Calculations on ZnO2 in Pa-3 (+0.5% biaxial strain in the (110) plane) with G0W0+BSE yield a binding energy Eb of the lowest-energy direct exciton of 1.226 eV and a real part of the complex refractive index at 589 nm with excitonic effects of 1.832.

Calculations on AgZnGaSe₃ in #8 with PBEsol yield a bulk elastic modulus of 61 GPa.